We ran r2SCAN on tetragonal ordered W0.5Mo0.5Cr [P4/mmm, #123] and found that its shear modulus is 132 GPa, its Young modulus is 340 GPa, its Poisson's ratio (μ) is 0.28, its D_calc is 11.7 g/cc, its bulk modulus is 263 GPa and its universal anisotropy index (5G_V/GR + KV/KR − 6) is 0.28. We ran r²SCAN+rVV10 on monoclinic Y6SbTe3Se2 [C2/m, #12] and found that its shear modulus is 35.4 GPa, its Young modulus is 91.1 GPa, its Poisson's ratio (μ) is 0.29, its D_calc is 6.06 g/cc, its bulk modulus is 71.1 GPa and its universal anisotropy index (5G_V/GR + KV/KR − 6) is 2.6. We ran r2SCAN on rhombohedral Ir3CaSi7 [R-3c, #167] and found that its shear modulus is 101 GPa, its Young modulus is 255 GPa, its Poisson's ratio (μ) is 0.26, its D_calc is 8.10 g/cc, its bulk modulus is 178 GPa and its universal anisotropy index (5G_V/GR + KV/KR − 6) is 0.04. We ran r2SCAN on orthorhombic Mo3Y2Ge4 [Pnma, #62] and found that its shear modulus is 92.5 GPa, its Young modulus is 229 GPa, its Poisson's ratio (μ) is 0.24, its D_calc is 7.87 g/cc, its bulk modulus is 148 GPa and its universal anisotropy index (5G_V/GR + KV/KR − 6) is 0.05. When Tl3BS3 [P21/m] is calculated with r2SCAN, the shear modulus is 6.5 GPa, the Young modulus is 17.3 GPa, the Poisson's ratio (μ) is 0.33, the D_calc is 6.57 g/cc, the bulk modulus is 16.4 GPa and the universal anisotropy index (5G_V/GR + KV/KR − 6) is 1.2. We ran r2SCAN on orthorhombic PtNi3 [Cmcm, #63] and found that its shear modulus is 69.8 GPa, its Young modulus is 189 GPa, its Poisson's ratio (μ) is 0.35, its D_calc is 12.9 g/cc, its bulk modulus is 212 GPa and its universal anisotropy index (5G_V/GR + KV/KR − 6) is 2.4. When rhombohedral LaCa2SbO6 [R-3, #148] is calculated with r2SCAN, the shear modulus is 62.7 GPa, the Young modulus is 162 GPa, the Poisson's ratio (μ) is 0.29, the D_calc is 5.01 g/cc, the bulk modulus is 126 GPa and the universal anisotropy index (5G_V/GR + KV/KR − 6) is 0.41. We ran r2SCAN on MgNiIn2 [Cmcm] and found that its shear modulus is 28.9 GPa, its Young modulus is 77.2 GPa, its Poisson's ratio (μ) is 0.33, its D_calc is 6.78 g/cc, its bulk modulus is 77.2 GPa and its universal anisotropy index (5G_V/GR + KV/KR − 6) is 0.61. When monoclinic ordered In0.5Al0.5F3 [C2/m, #12] is calculated with r²SCAN+rVV10, the shear modulus is 35.8 GPa, the Young modulus is 89.8 GPa, the Poisson's ratio (μ) is 0.26, the D_calc is 4.49 g/cc, the bulk modulus is 39.9 GPa and the universal anisotropy index (5G_V/GR + KV/KR − 6) is 9.0. When tetragonal AlCoGe [P4/nmm, #129] is calculated with r2SCAN, the shear modulus is 80.3 GPa, the Young modulus is 201 GPa, the Poisson's ratio (μ) is 0.25, the D_calc is 6.24 g/cc, the bulk modulus is 131 GPa and the universal anisotropy index (5G_V/GR + KV/KR − 6) is 0.15. We ran r²SCAN+U on hexagonal elpasolite CrNaCs2F6 and found that its shear modulus is 20.2 GPa, its Young modulus is 51.8 GPa, its Poisson's ratio (μ) is 0.28, its D_calc is 4.45 g/cc, its bulk modulus is 39.6 GPa and its universal anisotropy index (5G_V/GR + KV/KR − 6) is 0.10. We ran r2SCAN on monoclinic CoFeP2 [P2_1/m, #11] and found that its shear modulus is 143 GPa, its Young modulus is 350 GPa, its Poisson's ratio (μ) is 0.23, its D_calc is 6.56 g/cc, its bulk modulus is 214 GPa and its universal anisotropy index (5G_V/GR + KV/KR − 6) is 0.08. When Y6Pt2Al [Immm] is calculated with r2SCAN, the shear modulus is 29.1 GPa, the Young modulus is 76.3 GPa, the Poisson's ratio (μ) is 0.31, the D_calc is 6.65 g/cc, the bulk modulus is 66.1 GPa and the universal anisotropy index (5G_V/GR + KV/KR − 6) is 0.06. When orthorhombic RhVB3 [Cmcm, #63] is calculated with r2SCAN, the shear modulus is 173 GPa, the Young modulus is 436 GPa, the Poisson's ratio (μ) is 0.26, the D_calc is 7.19 g/cc, the bulk modulus is 301 GPa and the universal anisotropy index (5G_V/GR + KV/KR − 6) is 0.06. When rhombohedral CaTiB2O6 [R-3, #148] is calculated with r2SCAN, the shear modulus is 65.8 GPa, the Young modulus is 169 GPa, the Poisson's ratio (μ) is 0.29, the D_calc is 3.27 g/cc, the bulk modulus is 123 GPa and the universal anisotropy index (5G_V/GR + KV/KR − 6) is 1.7. We ran r2SCAN on orthorhombic Rh3TiHf4 [Pmmm, #47] and found that its shear modulus is 55.1 GPa, its Young modulus is 149 GPa, its Poisson's ratio (μ) is 0.35, its D_calc is 12.5 g/cc, its bulk modulus is 162 GPa and its universal anisotropy index (5G_V/GR + KV/KR − 6) is 0.16.